Simulation summary

| Formula | Theory | Ru-L bond length in the reactant (L = leaving ligand, bound through O) [Å] | Total Wiberg-Mayer bond index to the leaving ligand | Bader charge of the leaving ligand in the reactant [e] | non-ZPE-corrected dissociation energy to fragments in their unrelaxed geometries [kJ mol⁻¹] |
|---|---|---|---|---|---|
| gas-phase reaction Ru(OAc)3 → Ru(OAc)2 + OAc | PBE0-D3(BJ) | 2.062 | 0.86 | -0.53 | 443 |